DFT results

Task: estimate the r²SCAN result for cubic Mg4N12P6Te [#217].
Answer: G-modulus 75 GPa and Young modulus 193 GPa

Task: estimate the r²SCAN result for the (101) face of tetragonal CoFeNi2 [#123].
Answer: work function 4.56 eV